DFT results

F substituting for O (next to 4 Sn) in a sheet of Sn3CuO4 (1 in 16) was studied in PBEsol, where its E<sub>vac</sub> − E<sub>F</sub> equals 4.35 eV.

the (010) Hg<sub>5</sub>Se<sub>3</sub>Te<sub>2</sub> surface (Imm2, No. 44) (film 11.1 angstroms in thickness) was studied in PET-OMAD-S+D3(BJ) (machine-learned potential), where its surface energy equals 0.44 J m-2.

Within revM06, Mg<sub>2</sub>Cd<sub>8</sub>S<sub>6</sub>Te<sub>3</sub>Se (Pm, No. 6) (remark: doubtful: it includes the strain energy of another functional's geometry) is found to have a ΔE<sub>mix</sub> vs. R3m MgCd<sub>4</sub>S<sub>3</sub>Se<sub>2</sub> and R3m MgCd<sub>4</sub>S<sub>3</sub>Te<sub>2</sub> of 5.121 meV atom⁻¹.

A substitutional Sr impurity at the Y site in YCuSe<sub>2</sub> (P2<sub>1</sub>/c, No. 14) (on 1 of 8 sublattice sites) was studied in PBEsol, where its substitution energy E<sub>sub</sub> equals 1.07 eV.

Within rev-vdW-DF2, a substitutional Cu impurity at the Ta site (site 1 of 2) in 6R-tantalum disulphide (on 1 of 8 sublattice sites) is found to have a N(E) within ~0.4 eV of E<sub>F</sub> of 0.515 states/eV per atom.

the (100) CaGa<sub>4</sub> surface (I4/mmm, No. 139) (film 8.6 angstroms in thickness) was studied in r²SCAN+D3(BJ)-ATM, where its E<sub>vac</sub> − E<sub>F</sub> equals 4.04 eV.

Within DD-RSH-CAM, a substitutional Nb impurity at the Ta site in barium metatantalate (BaTa<sub>2</sub>O<sub>6</sub>) (C2/m, No. 12) (on 1 of 12 sublattice sites) is found to have a calculated largest spacing between adjacent energy levels near the Fermi level of 7.172 eV and a calculated ε(lowest unoccupied) − ε(highest occupied) of 7.172 eV. Experiment gives undoped BaTa2O6 (orthorhombic) a band gap of 4.1 eV.

ScZr<sub>2</sub>Co (Pnma, No. 62) was studied in PBEsol (remark: without LO-TO splitting), where its highest Γ-point phonon frequency equals 232 cm^-1.

A substitutional O impurity at the N site in CaNiCN (P4/nmm, No. 129) (on 1 of 8 sublattice sites) was studied in PBEsol+U, where its N(E) within ~0.4 eV of E<sub>F</sub> equals 0.295 states/eV per atom.

the (010) Mg<sub>4</sub>La<sub>2</sub>IrRh surface (Amm2, No. 38) (film 4.1 angstroms in thickness) was studied in r2SCAN (remark: doubtful), where its N(E) within ~0.2 eV of E<sub>F</sub> equals 0.613 states/eV per atom.

A (001)-cut slab of Ca<sub>2</sub>In<sub>2</sub>Bi<sub>3</sub> (~10 Å thick ({0001} of the parent hexagonal lattice)) was studied in mBEEF, where its E<sub>vac</sub> − E<sub>F</sub> equals 4.21 eV.

A neutral Sb-on-Ga antisite defect (next to 2 As and 2 Sb) in In<sub>2</sub>Ga<sub>2</sub>As<sub>3</sub>Sb (Pmm2, No. 25) (simulation box of 32 atoms) was studied in SCAN+rVV10, where its calculated ε(lowest unoccupied) − ε(highest occupied) equals 0.000 eV.

A neutral H interstitial defect in ZnBi<sub>2</sub>MnO<sub>6</sub> (R3, No. 146) (relative to the pure elements, supercell of 30 atoms) was studied in LDA (remark: doubtful: it includes the strain energy of another functional's geometry), where its formation energy E<sub>f</sub> equals -0.09 eV.

Within r²SCAN+D3(BJ), a neutral Cd vacancy defect (site 2 of 5) in Cd<sub>5</sub>ZnS<sub>6</sub> (Pm, No. 6) (simulation box of 24 atoms) (remark: doubtful: the moment doesn't fit the electron count, so bands are partly filled on this k-mesh) is found to have a net spin magnetisation per cell of 1.65 μB and a maximum local spin moment of 0.357 μB.

TiV<sub>3</sub>Ru<sub>8</sub>Ni<sub>4</sub> (I4/mmm, No. 139) was studied in PET-OMat-S (machine-learned potential), where its bulk modulus B<sub>0</sub> equals 240 GPa.

Within B1WC, HfTeSCl<sub>2</sub> (Cm, No. 8) is found to have a median energy of optical excitations of 5.447 eV.